DFT results

According to GGA-PBEsol, the (100) surface of Ba4As2O (space group I4mm) (10.1 Å film) has an ionization potential of 2.09 eV.